Simulation summary

[r2SCAN meta-GGA] ordered Zr0.75Ti0.25N(100) surface (I4/mmm), thickness t = 6.7 Å: workfunction = 2.20 eV
[DFT-LDA] Mo3 Ti1(010) surface (Immm), thickness t = 4.4 Å: workfunction = 4.86 eV
[r²SCAN+rVV10] Cr1 Ni5(101) surface (P4/mmm), thickness t = 9.5 Å (remark: doubtful): workfunction = 4.51 eV
[DFT-LDA] Bi1 Cs2 F6(111) surface (Fm-3m), thickness t = 5.4 Å: workfunction = 5.84 eV
[HSE06 hybrid DFT] Cr1 Rh2 Te4(001) surface (C2/m), thickness t = 11.8 Å: workfunction = 4.94 eV
[DFT (PBEsol)] In1 La2 Rh2(100) surface (P4/mbm), thickness t = 11.4 Å: workfunction = 2.62 eV
[optB88-vdW] Zr3S5Te, Br substituting for S (site 1 of 2) in a sheet, 1 in 20 (remark: doubtful): workfunction = 5.13 eV
[optPBE-vdW] RuCo2Ni2 (C2/m), (100) surface, 7.2 Å film: workfunction = 5.07 eV
[PBEsol+SOC] ThCr2Si2-type SmCo2Si2(101) surface, thickness t = 3.6 Å: workfunction = 4.71 eV
[HSE06 hybrid DFT] TiW3 (Fm-3m), (110) surface, 6.7 Å film: workfunction = 4.87 eV
[vdW-DF3-opt1] Cu2 La1 Si2 Y1, thin (11-20)-oriented layer, film thickness ~8 Å, plane indexed on the ordered lattice: workfunction = 3.76 eV
[DFT (PBEsol)] Sc4Au2CuGa (R-3m), (11-20) surface, 9.4 Å film: workfunction = 3.70 eV
[HSE06 hybrid DFT] Ta6WMo5 (Immm), (001) surface, 6.8 Å film: workfunction = 4.79 eV
[DFT (PBEsol)] Ca2GaAl2 (C2/m), (010) surface, 4.5 Å film: workfunction = 3.22 eV
[DFT-LDA] Ni1 Rb2 S2(100) surface (Immm), thickness t = 10.3 Å: workfunction = 2.30 eV
[HSE06 hybrid DFT] Ag2 In4 La1 Pd1(10-10) surface (R-3m), thickness t = 6.7 Å: workfunction = 3.96 eV
[DFT-LDA] Zr2Ni2In (Cmmm), (110) surface, 15.0 Å film: workfunction = 3.90 eV
[MS-B86bl] Rb, (001) film, about 11 Å thick, with Na for the outermost Rb: workfunction = 2.42 eV
[DFT-LDA] NbWS2Te2 (Cm), sheet, 1 layer (remark: doubtful): workfunction = 5.15 eV
[optPBE-vdW] Ir1 La1 Sn3(100) surface (I4mm), thickness t = 11.9 Å: workfunction = 4.10 eV
[r²SCAN+rVV10] In1 Zr2(001) surface (C2/m), thickness t = 20.7 Å: workfunction = 3.71 eV
[DFT (PBEsol)] Sr2Ag2In (C2/c), (100) surface, 10.2 Å film: workfunction = 2.60 eV
[HISS] Ba3 Ge2 In4(010) surface (C2/m), thickness t = 4.8 Å: workfunction = 2.64 eV
[DFT-LDA] Ni1 Pd1 Sn1(100) surface (P21/m), thickness t = 7.7 Å: workfunction = 4.73 eV